Calculated properties

CaIn₂Ga₂ (space group No. 164); r2SCAN; volume: 25.4 Å³/atom
In₂PSb (space group No. 8); PBEsol; volume: 29.7 Å³/atom
Mo₂Co₃Ni (space group No. 187); HSE06 (remark: doubtful); volume: 13.1 Å³/atom
WCuIrRh (space group No. 119); PBEsol; volume: 13.6 Å³/atom
Sr₄TeSI₂ (space group No. 10); r2SCAN+SOC; volume: 34.7 Å³/atom
HfCuAl (space group P-6m2); optB88-vdW; volume: 16.5 Å³/atom
TaGe (space group P213); r2SCAN-L; volume: 16.8 Å³/atom
ZrTi₂N₃ (space group No. 187); r2SCAN+SOC; volume: 10.4 Å³/atom
Mn₃HgS₂Se₂ (space group No. 160); r2SCAN (remark: not the ground state); volume: 25.0 Å³/atom
CsAuS₃ (space group No. 15); HSE06; volume: 32.9 Å³/atom
Au₂Cd₃ (space group No. 164); r2SCAN+rVV10; volume: 20.8 Å³/atom
Mo₃S₅Te (space group No. 156); GFN1-xTB (tight binding) (remark: doubtful: it relaxed to a cell whose proportions differ from the given one's by over 8%); volume: 17.8 Å³/atom